1. CsK2P (Fm-3m): BEEF-vdW me* 0.16 m_e
2. ordered CuScS1.5Te0.5 (C2): HSE06 me* 0.48 m_e
3. BGaLi2S4 (I-4): PBEsol me* 0.47 m_e
4. ordered RbIn0.5Al0.5S2 (P2/m): SCAN me* 0.36 m_e
5. K3RbBeAs2 (R3m): mTASK me* 1.32 m_e
6. AuCl2Cs4H (P2/m): TASK (remark: doubtful) me* 1.13 m_e
7. Ca4N2HI (R-3m): LDA (VWN) me* 0.74 m_e
8. SnPtS2Se2 (Cm): rev-vdW-DF2 (remark: doubtful: the gap is so narrow that the bands may be inverted) me* 0.35 m_e